DFT results

1. CdBr2 (cadmium bromide) [P63mc], two-dimensional crystal, 1 monolayer: r2SCAN+D3(BJ) ionization energy 7.59 eV
2. Ga4AlAsSb4 [Cm], (010) surface, 8.5 Å thin film: DFT-HSE06 ionization energy 5.06 eV
3. Pb3S2Br2, slab cut parallel to the (001) plane, ≈8-Å-thick layer, indices in the ordered crystal's lattice basis: DFT-PBEsol ionization energy 5.45 eV
4. layered perovskite strontium orthotitanate, (001) surface, 12.5 Å thin film: TPSS ionization energy 4.03 eV